Calculated properties

| crystal | system | functional | remark | result |
|---|---|---|---|---|
| near-interface C_O in an a-HfO2/a-InGaZn4O7 stack | 0.2 Å into the amorphous HfO2 from interface 1 | TASK | one site in one model; a metastable level in HSE06; the same calculation in HSE06 missed its lab check | E(-1/-2) − EV, with EV of amorphous InGaZn4O7 1.57 eV |
| oxygen vacancy with incorporated nitrogen near the interface between amorphous Al2O3 and the amorphous InGaZn4O7 beneath it | 2.2 Å into the amorphous InGaZn4O7 from interface 1 | TASK | one site in one model; the glass itself may hold the carrier; the defect moves or rebonds away from this site; includes a wider rearrangement of the stack; the same calculation in HSE06 missed its lab check | E(+5/+4) − EV, with EV of amorphous InGaZn4O7 0.33 eV; E(+4/0) − EV, with EV of amorphous InGaZn4O7 0.23 eV |